First-principles data

Rh7Cd (Fm-3m) was studied in r2SCAN meta-GGA, where its density of states within about 0.2 eV of the Fermi level equals 1.153 states/eV per atom, its shear modulus (Hill average) equals 123.7 GPa, its Young's modulus (Hill average) equals 317.7 GPa, its elastic constant C11 equals 359.6 GPa, its elastic constant C12 equals 188.2 GPa and its elastic constant C44 equals 158.1 GPa.

Within PET-OMat-S (machine-learned potential), Ta2W3N5 (Amm2) (-1% biaxial strain in the (001) plane) is found to have a volume of 10.5 Å³/atom.

Within r2SCAN meta-GGA, MgCdCoAs2O8 (P1) (+1.6% biaxial strain in the (001) plane, other dimensions held) (remark: doubtful: the result may have an error that comes from the set-up or the analysis) is found to have an electron effective mass of 0.45 m_e.

Within GGA-PBEsol, L12 Fe3Al is found to have a volume of 11.7 Å³/atom.

Within HSE06 hybrid DFT, Au2HgSiSe4 (Pmn21) is found to have a theoretical smallest direct gap of 1.560 eV and a median energy of the optical transitions of 5.013 eV.

Within GGA-PBEsol, PdAl2 (Fm-3m) (at 8 GPa) is found to have a density of states within about 0.2 eV of the Fermi level of 0.370 states/eV per atom and a mean Fermi velocity of 10.76 10⁵ m/s.

Mg2InSbO6 (R3) was studied in GGA-PBEsol (remark: doubtful), where its hole mass (harmonic mean over directions) equals 2.932 m_e.

C3H9IGe (P21/m) was studied in DFT-LDA, where its theoretical band gap equals 3.81 eV.

Rb2Sc2Bi2Se (I4/mmm) was studied in PET-OMat-S (machine-learned potential), where its formation energy equals -0.84 eV/atom.

CaNb2S6 (C2/m) (-1% uniaxial strain parallel to [100]) was studied in BLYP, where its theoretical band gap equals 0.93 eV.

Within PET-OMAD-S (machine-learned potential), Ag2MgSiS4 (Pmn21) (remark: without LO-TO splitting) is found to have a highest zone-center phonon of 517 cm-1.

LuZnSbO (P4/nmm) was studied in MACE-MPA-0 (machine-learned potential) (remark: doubtful: it relaxed to a cell whose proportions differ from the given one's by over 8%), where its elastic constant C44 equals 2.47 GPa and its Poisson's ratio (Hill average) equals 0.430.